Computed values

beta-Ga | DFT-PBEsol (remark: doubtful) | average Fermi velocity 14.35 10⁵ m/s
CoAl (P63/mmc) | DFT (LDA) (remark: doubtful) | average Fermi velocity 2.925 10⁵ m/s
Te (C2/m) | DFT (LDA) (remark: doubtful) | average Fermi velocity 8.302 10⁵ m/s
Sn2PbSi (Pmm2), (001) biaxial strain, ε∥ = +1.5%, ε⊥ = 0 | PBEsol+D3(BJ) | average Fermi velocity 5.378 10⁵ m/s
LaNdBi2 (R-3m), -1.5% (0001) biaxial strain | DFT-PBE | average Fermi velocity 1.419 10⁵ m/s | maximum spin magnetic moment on a single atom 3.047 μB | elastic strain energy -14.63 meV per atom | average in-plane stress (tensile positive) -1.007 GPa
ZrVSi2 (Pmmm) | DFT-PBE (remark: doubtful) | average Fermi velocity 3.536 10⁵ m/s
PbZnTe2 (R-3m), on the lattice of PbCdTe2 | DFT (LDA) | average Fermi velocity 5.504 10⁵ m/s
TiZrN2 (P-6m2) | DFT-PBE (remark: doubtful) | average Fermi velocity 4.095 10⁵ m/s
MnTe (P63/mmc) | WC | average Fermi velocity 3.309 10⁵ m/s | maximum spin magnetic moment on a single atom 3.789 μB; vs measured: ordered moment = 5 μB (NiAs type, for Mn)
YPb3 (Pm-3m) | DFT-r2SCAN | average Fermi velocity 6.389 10⁵ m/s | Hill-averaged shear modulus GH 9.97 GPa | Young's modulus E in the Hill approximation 28.20 GPa | elastic stiffness coefficient c11 59.25 GPa | elastic stiffness coefficient c12 52.30 GPa | elastic stiffness coefficient c44 19.49 GPa
L12 Fe3Ni (Pm-3m) | DFT-PBE (remark: doubtful) | average Fermi velocity 2.597 10⁵ m/s
Au (Im-3m) | MS2 | average Fermi velocity 14.30 10⁵ m/s | elastic stiffness coefficient c11 169.7 GPa | elastic stiffness coefficient c12 178.8 GPa | elastic stiffness coefficient c44 72.71 GPa
Ti3Zn (Pm-3m) | DFT-PBE (remark: doubtful) | average Fermi velocity 1.834 10⁵ m/s
AuSiAs (F-43m) | DFT-PBE (remark: doubtful) | average Fermi velocity 5.837 10⁵ m/s
NbN (Fm-3m) | DFT (LDA) | average Fermi velocity 9.233 10⁵ m/s
Sn2CGe (P-6m2) | rev-vdW-DF2 (remark: doubtful) | average Fermi velocity 4.888 10⁵ m/s
Ti2PtCo (P4/mmm) | RPBE (remark: doubtful) | average Fermi velocity 2.865 10⁵ m/s
B2 ZrRu (Pm-3m) | WC (remark: doubtful) | average Fermi velocity 6.200 10⁵ m/s
WNbCN (P4/mmm), with the lattice vectors of TiNbCN | DFT (LDA) (remark: doubtful) | average Fermi velocity 6.325 10⁵ m/s
In2TeS (P4/mmm) | DFT-r2SCAN (remark: doubtful) | average Fermi velocity 7.146 10⁵ m/s
InGaAsBi (P3m1) | DFT-r2SCAN | average Fermi velocity 3.450 10⁵ m/s
TiZrGe2 (Cmmm), at 5 GPa | DFT-r2SCAN (remark: doubtful) | average Fermi velocity 3.871 10⁵ m/s
ZnSnS2 (P4mm) | rev-vdW-DF2 | average Fermi velocity 4.321 10⁵ m/s
PdAg3 (Cmmm) | DFT-PBEsol (remark: doubtful) | average Fermi velocity 8.553 10⁵ m/s
TiNiAl2 (I4/mmm), +4.5% uniaxial strain along [001] | DFT-PBE | average Fermi velocity 2.350 10⁵ m/s | spin polarization near the Fermi level 12.83 % | maximum spin magnetic moment on a single atom 0.759 μB
L12 Pt3Pb (Pm-3m) | rVV10 (remark: doubtful) | average Fermi velocity 2.860 10⁵ m/s
AuInTe2 (P3m1) | DFT-r2SCAN (remark: doubtful) | average Fermi velocity 3.262 10⁵ m/s
Ga2AsBi (P-4m2) | DFT (LDA) (remark: doubtful) | average Fermi velocity 9.041 10⁵ m/s
HgTi3 (Pm-3m) | PBE+SOC (remark: doubtful) | average Fermi velocity 2.338 10⁵ m/s
TiFe (Pm-3m) | PW91 | average Fermi velocity 4.079 10⁵ m/s | Drude ħω_p (rms average over x, y and z) 3.697 eV | ρ0λ averaged over transport directions 19.77 10⁻¹⁶ Ω m²
LiIn3 (Pm-3m) | r2SCAN+D3(BJ) (remark: doubtful) | average Fermi velocity 11.98 10⁵ m/s
IrCo2Al (Immm), -0.5% uniaxial deformation along [100] | DFT-PBEsol | average Fermi velocity 2.304 10⁵ m/s | spin polarization near the Fermi level -52.26 % | maximum spin magnetic moment on a single atom 1.532 μB | elastic strain energy 0.171 meV per atom | longitudinal stress in uniaxial tension (+) or compression (−) -1.088 GPa